DFT results

Formula & Symmetry & Case & Method & Result \\
\hline
Sn3Ni2 & P63/mmc & - & r²SCAN & V/N 18.7 Å³ per atom \\
CuTl3P2Te2 & P-4m2 & on the lattice of CuIn3P2Te2 & r²SCAN & ⟨dNN⟩ 2.561 Å; mean bond length between the Tl site and its 4 nearest neighbours 2.671 Å \\